Computed values

[PET-OMAD-S (machine-learned potential)] Cd3SSeTe (#156) (remark: without LO-TO splitting): ω_max(Γ) = 262 cm-1